ZnInAlO4 (Imma, orthorhombic), Cd replacing In, 1 in 4 | PBEsol+U | net magnetic moment of the simulation cell (spin only) 1 Bohr magnetons | largest atomic spin magnetic moment 0.160 Bohr magnetons